Calculated properties

formula; symmetry; system; theory; remark; result
Al(CH3CH(CH2)CH3)2Cp adsorbed on Al-terminated D023-ZrAl3(110); -; -; rev-vdW-DF2; "this method missed its lab check; some starts fell apart, so it may be short-lived"; "formation energy relative to gas-phase Al(CH3CH(CH2)CH3)2Cp -1.37 eV; formation energy E_f with respect to solid aluminum and gaseous CH4 and H2 9.53 eV"
reaction Rh(EtCp)(chd)* + O* → Rh(cyclo[CH2CHCHCHCHCH])(EtCp)* + OH* on Rh(100); -; chd: 1,3-cyclohexadiene; r²SCAN+rVV10//rev-vdW-DF2; "this method puts whole depositions too far uphill; an adsorbate's ring lies on the surface, and has nearly left its metal"; ΔEr (each adsorbed species calculated separately) -3.88 eV
hydroxylated α-Al2O3(1-102), with 4.1 terminal OH and 4.1 bridging OH per nm²; -; "surface Al atom (bonded to 5 O, and to O of the adsorbate; 1.6 Å below the adsorbate-free surface's top heavy atom) beside intact adsorbed acetylacetone (enol), coverage 0.82 per nm²"; r²SCAN on r²SCAN+rVV10 geometries; at best metastable, as a reacted form is lower; "initial-state Bader charge of Al (no core hole) 2.52 e; Bader charge on core-ionised Al, counting the hole's positive charge 2.98 e"
orthorhombic Si2N2O (disilicon dinitride oxide); Cmc21; fluorine-phosphorus pair (F_O–P_Si), in its lowest form at each charge; HSE; not checked against measurements; "ε(0/-2) − E_VBM at ΔV/V = -1.5% (hydrostatic) 5.310 eV; ε(0/-2) − E_VBM at ΔV/V = +1.5% (hydrostatic) 5.171 eV; Fermi level above EV at which the stable charge state changes between 0 and -2, with -2% biaxial strain in the (001) plane 5.344 eV; Fermi level above EV at which the stable charge state changes between 0 and -2, with +2% biaxial strain in the (001) plane 5.163 eV; thermodynamic transition level ε(0/-2) relative to the valence band maximum, uniaxial stress along [100] giving -1% strain 5.263 eV; thermodynamic transition level ε(0/-2) relative to the valence band maximum, uniaxial stress along [100] giving +1% strain 5.210 eV"
adsorbate-free Mo(110); -; intact adsorbed HCHO, coverage 0.89 per nm²; r²SCAN on r²SCAN+rVV10 geometries; -; WF after adsorption 4.44 eV
monoclinic zirconium dioxide; -; yttrium-yttrium pair (Y_Zr–Y_Zr), charge -1, spin 1/2, about C1 symmetry, nucleus: Y with 7 O at 2.18 to 2.32 Å, part of the defect, 2.27 Å from the atom with the most spin; PBEsol on HSE06 geometries; "this charge is never the stable one; the isotropic part lacks core polarization"; "⁸⁹Y isotropic hyperfine coupling constant 3.57 MHz; axial component b of the ⁸⁹Y hyperfine tensor (where A∥ = a + 2b) -0.07 MHz"
freestanding (001)-oriented tetragonal HfO2 (P42/nmc) thin film with a thickness of 6 cation layers; -; indexed on a 3.6 × 3.6 × 5.2 Å cell, with 1 × (O added as a peroxide) on each face per 25 Å² cell; LDA on r²SCAN+rVV10 geometries; "not checked against measurements; the bare film is only metastable; it may have no barrier to the lower form; only metastable"; peroxide formation energy per added O, referenced to the clean slab and O2 (negative = exothermic) -0.388 eV
hexagonal ZnO (zinc(II) oxide); P63mc; Sn on Zn's site at the perfect basal screw dislocation, Burgers vector 1/3⟨11-20⟩, line along ⟨11-20⟩, core structure: shuffle set, in the middle of a six-membered ring, one defect per 12.9 Å of line; r²SCAN; -; "shortest interatomic distance from Sn in the bulk crystal (charge state +2) 1.97 angstrom; Löwdin atomic charge on Sn in the bulk (q = +2) 1.56 e"
an intermediate of the gas-phase ligand exchange Hf(N(CH3)2)4 + AlH(CH3)2 → HfH(N(CH3)2)3 + Al(N(CH3)2)(CH3)2; -; singlet, with both the old and the new bonds; ωB97X-D3(BJ); -; "molar entropy at 298 K and 1 bar referenced to the isolated reactants -210.5 J/(mol K); r(Hf–Al) for the extra bond linking the two reactants 3.02 angstrom; MBO(Hf–Al) for the additional bond between reactants 1 and 2 0.16; Hirshfeld charge of the first reactant fragment 0.15 e"
the reaction iPr-amd* + H2O2* → HiPr-amd* + OOH* on Co(0001); -; HiPr-amd: N,N'-diisopropylacetamidine, iPr-amd: N,N'-diisopropylacetamidinate; optB88-vdW//rev-vdW-DF2; "the same calculation in rev-vdW-DF2 missed its lab check; the path may rise further; only an estimate, as no saddle converged; a reactant or product has no intact minimum; further bonds break past the saddle"; reaction barrier referenced to the separately adsorbed reactants 0.30 eV
clean rutile GeO2(110); -; ordered monolayer of the sulfonic acid C12H26O3S (R-SO3H → RSO3* + H*, R = dodecyl, H* on a surface anion), 4.2 molecules per nm², 3 per cell; optB88-vdW on rev-vdW-DF2 geometries; "not checked against measurements; sensitive to the slab's thickness; not every molecule is bonded to the surface"; per-molecule reaction energy ΔEr (from the uncoated surface and gaseous reactant, ΔEr < 0 favorable) -3.18 eV
wurtzite AlN with Sr on 4.17% of the cation sites and Ti on 4.17% of the cation sites; -; stress-free, one quasi-random Al44Sr2Ti2N48 cell, lowest unconstrained path found for polarization reversal in 48 formula units; r²SCAN; not checked against measurements; ΔEsw (switching barrier) 77.8 meV per formula unit
beta-gallium(III) oxide; C2/m; aluminum-vacancy pair (Al_Ga–V_O), on the O site with 3 Ga neighbours at a mean 1.91 Å and the Ga site with 6 O neighbours at a mean 2.00 Å, net spin 0 μB at charge +2 and 1 μB at charge +1, in a metastable form at charge +2; HSE; "one charge is never the lowest (negative U); the pair isn't bound at some charges; one vibration describes it poorly; such values missed their lab check"; "electron–phonon coupling strength (Huang–Rhys factor) in charge state +2, from the geometry of charge state +1 97; ħω_eff, charge state q = +2, along the +2/+1 configuration coordinate 17 meV; ħω_eff, charge state q = +1, along the +2/+1 configuration coordinate 23 meV"
bare Pt(111); -; ordered monolayer of C6H6O (R-OH → RO* + ½ H2, R = phenyl); optB88-vdW on rev-vdW-DF2 geometries; "not checked against measurements; a small difference, which magnifies errors"; "reaction energy ΔEr per molecule inserted into the monolayer (from 3.75 to 4.28 molecules/nm², negative if downhill) 1.1 eV; reaction energy ΔEr per molecule inserted into the monolayer (from 4.28 to 5.00 molecules/nm², negative if downhill) 0.3 eV"
shorted FeCAP made of (111)-oriented Pca21 HfO2 and Ru(0001) electrodes; -; 6 cation planes thick, hcp Ru strained to fit the film, abrupt single-domain model, polarization counted from cubic fluorite, polarized from bottom to top, with one O vacancy just under cation plane 3 from the bottom (by its place in the cubic fluorite), on a site that is fourfold in the bulk, one per 45 Å², neutral cell, planes counted from the interface that the polarization points away from; r²SCAN+rVV10; not checked against measurements; "LDOS at EF (cation plane 1) 0.11 per eV per cation; LDOS at EF (cation plane 2) 0.068 per eV per cation; LDOS at EF (cation plane 3) 0.23 per eV per cation; LDOS at EF (cation plane 4) 0.0065 per eV per cation; LDOS at EF (cation plane 5) 0.0067 per eV per cation; LDOS at EF (cation plane 6) 0.14 per eV per cation"
non-crystalline In-Zn oxide of metal composition In:Zn = 1:3; -; O atom (neighbours Zn at 2.09 Å (which has 4 O), In at 2.17 Å (6 O), In at 2.26 Å (6 O), In at 2.27 Å (6 O), Zn at 2.34 Å (4 O)), defect-free, quenched sample 7, rearranged to a lower form, 1 eV broadening, energy scale calibrated to ZnO's measured peak; r²SCAN with half a core hole; "not checked against measurements; a learned potential made the glass"; "absolute height of the 1st of 3 peaks in the oxygen K-edge absorption spectrum 1.16 Mb; O K-edge XANES peak height (absolute cross section, 2nd of 3 peaks) 1.05 Mb; O K-edge absorption cross section at the 3rd of 3 peaks 0.42 Mb"
gas-phase dissociative ionization e⁻ + ScCl2(NEt2) → ScCl2 + NEt2⁺ (rearranged) + 2 e⁻; -; -; r²SCAN-D4//ωB97X-D3(BJ); not checked against measurements; 0 K thermochemical threshold energy 9.06 eV
fourth transition state in the aqueous cleavage of the Si-Ge bond of SiH2(GeH3)-GeH3 (a cluster model of SiGe) by F⁻; -; "6 further explicit waters, etchant at 1 mol/L, associative path; at this point: H transfer"; ωB97M-V/SMD//B3LYP-D4; -; "IAO atomic charge at the Si centre 0.92 e; q_IAO(leaving Ge) -0.13 e"
an O vacancy with 2 N in place of 2 O beside it near the interface of amorphous Al2O3 on β-Ga2O3(-201); -; 1.1 Å into the amorphous Al2O3 from interface 1; HSE; "one site in one model; involves a charge at which two N have bonded as N2 or its anion; the defect moves or rebonds away from this site; includes a wider rearrangement of the stack; this method missed its lab check"; (+2/0) defect level above EV of β-Ga2O3 3.28 eV
cubic TiN (titanium mononitride); Fm-3m; niobium substituting for titanium (Nb_Ti), rich limits set by the pure elements or spontaneous vacancies, ignoring other compounds; r²SCAN; not checked against measurements; "defect formation energy of dissolved Nb, Ti-rich chemical potentials, bulk Nb reference 0.80 eV; defect formation energy of dissolved Nb, N-rich chemical potentials, bulk Nb reference -1.42 eV"
interstitial H2 in an amorphous In–Ga–Zn oxide with atomic ratio In:Ga:Zn = 3:1:1; -; mean over sites beside voids; HSE06 (relaxed in HSE06) + transition-state theory with r²SCAN prefactors; "a learned potential made the glass; not checked against measurements"; "log10 k for the minimum-barrier hop of H2 to a new site (k in s⁻¹), q = 0, at 100 °C -1.9; log10 k for the minimum-barrier hop of H2 to a new site (k in s⁻¹), q = 0, at 250 °C 2.1; log10 k for the minimum-barrier hop of H2 to a new site (k in s⁻¹), q = 0, at 400 °C 4.4"
cubic STO; Pm-3m; germanium substituting for titanium (Ge_Ti); HSE; -; "distance between Ge and its nearest neighbor O in the 0 charge state 1.92 angstrom; off-center displacement of Ge (charge state 0) 0.00 angstrom"
heavily doped Ge (Fd-3m) with Ti substituting for 0.781% of the host atoms (3.4×10²⁰ cm⁻³); -; periodic array of neutral dopants, at the undoped r2SCAN lattice, no spin-orbit coupling, conduction band edge taken at L; r²SCAN; not checked against measurements; "mean energy Ed − Ev of the Ti-derived d level within the conduction band 0.790 eV; bottom of the Ti d level in the conduction band, measured from the valence band maximum 0.48 eV; energy above the valence band edge of the top of the Ti d level in the conduction band 1.52 eV; occupancy of the Ti d level in the conduction band 0.0 %; Ti-projected weight of the Ti d resonance in the conduction band 61 %"
Ni grown on Ni(111) by thermal ALD with NiCp(NO) as the precursor and CH3CH2I then H2 as sequential co-reactants; -; doses: 10 Pa for 2 s then 100 Pa for 10 s then 100 Pa for 10 s, with 5 s purges; a mean-field microkinetic model on optB88-vdW//rev-vdW-DF2 (worse than guessing on published processes); "this model missed its lab check; the model has no sink for the precursor's carbon, so any that stays limits growth; no growth of Ni, with solid C favoured; that may be false, as this functional puts deposition too far uphill; not yet steady"; net Ni atom uptake per ALD cycle at 200 °C 0.14 atoms/nm²
a-HfO2 on a-InGa3Zn2O8; -; "Ga atom (bonded to 4 O at 1.79 to 1.92 Å; 2.3 Å from the defect's centre; 2.0 Å into the amorphous InGa3Zn2O8 from the interface) at an O vacancy with added 2 F (charge 0; 2.4 Å into the amorphous InGa3Zn2O8 from the interface) in a stack"; PBEsol ΔSCF on HSE06 geometries; "atoms' shifts narrowly missed their lab check; one small model of the interface"; "Ga 2p core-level shift (CLS) referenced to the same atom in the defect-free cell 0.32 eV; initial-state Ga 2p binding energy shift relative to the same atom in the defect-free structure 0.31 eV; final-state relaxation contribution to the Ga 2p BE shift vs. the same atom with no defect 0.01 eV"
restructured variant of non-crystalline Si3N4 carrying both NH and F; -; one impact of a neutral 50 eV Ar atom, incident at 30° from the normal, on a line that passes 1.59 Å from H 1.0 Å below the top and 1.66 Å from N 1.8 Å below the top, slab at 0 K; r²SCAN molecular dynamics; "one trajectory, not a mean; a learned potential made the glass"; "distance of closest approach between the projectile and any F atom 2.47 angstrom; distance of closest approach between the projectile and any H atom 1.80 angstrom; distance of closest approach between the projectile and any N atom 1.51 angstrom; distance of closest approach between the projectile and any Si atom 1.78 angstrom; largest recoil energy imparted to any one silicon atom of the target 2.57 eV; largest recoil energy imparted to any one nitrogen atom of the target 13.44 eV"
non-crystalline Ga-Zn oxide of metal composition Ga:Zn = 1:1; -; "O atom (of a hydroxyl; neighbours Ga at 1.92 Å (which has 4 O), Ga at 1.95 Å (4 O); H at 0.974 Å; 0.97 Å from the defect) at an O vacancy holding two H (charge +2; as one H on metal and a hydroxyl; the missing O was bonded to 2 Ga and 1 Zn; nearest metals Ga at 1.9 Å, Ga at 1.9 Å, Ga at 3.5 Å, Zn at 3.8 Å and Ga at 3.8 Å)"; r²SCAN; "not checked against measurements; a learned potential made the glass; includes a lasting rearrangement of the glass; without the cell's charged background, about 0.2 eV higher per unit of positive charge; with the core hole its sign may differ"; "initial-state contribution to the O 1s binding energy shift from the average over O atoms in the defect-free film 1.07 eV; O 1s BE shift (initial state only, same atom, defective minus pristine) 1.11 eV"
AlN (aluminum nitride); -; magnesium-sulfur pair (Mg_Al–S_N), charge +1, spin 1/2, about Cs symmetry, nucleus: S with 3 Al at 2.19 to 2.22 Å and 1 Mg at 2.35 Å, part of the defect, 3.16 Å from the atom with the most spin; r²SCAN on HSE06 geometries; the sign means little, as η is near 1; ³³S NQCC -3.72 MHz
non-crystalline Ga-Zn oxide of metal composition Ga:Zn = 1:2; -; "O atom (bonded to 1 Ga and 2 Zn; 2.56 Å from the defect) at interstitial H (charge -1; as H on metal; nearest metals Zn at 1.6 Å, Zn at 1.8 Å, Ga at 3.2 Å, Ga at 3.4 Å and Zn at 3.5 Å)"; r²SCAN; "such values missed their lab check; a learned potential made the glass; usually not the lowest form at this charge; includes a lasting rearrangement of the glass"; "C_Q (e²qQ/h) of ¹⁷O 4.51 MHz; η (EFG) 0.33"
tetragonal TiAl3 (titanium trialuminide); I4/mmm; yttrium diffusing by the vacancy mechanism, on Al's site, paired with a vacancy of Al; PBEsol on r²SCAN geometries; "not checked against measurements; activation energies built on it missed their lab check"; "migration barrier within the (001) plane 1.54 eV; upper bound on the migration barrier for three-dimensional diffusion 2.19 eV; highest saddle-point energy for solute jumps, relative to the most stable solute–vacancy pair 1.54 eV"
Ta3N5; Cmcm; B on N's site, on the 4c site with 4 Ta neighbours at a mean 2.14 Å; r²SCAN; -; Bader charge of the B atom in charge state +4 2.26 e
free-standing wurtzite (P6_3mc) AlN(10-10) slab with 6 cation layers; -; 3×2 cell, bare, doped with 1 Lu for Al per 92 Å² cell, dopants in the second cation layer; LDA on r²SCAN+rVV10 geometries; not checked against measurements; "solution energy (taking up rock-salt LuN and giving off wurtzite AlN) 1.379 eV per Lu; ΔE_vac(doped) − ΔE_vac(undoped) with ΔE_vac taken as dopant-side face minus far face -0.18 eV"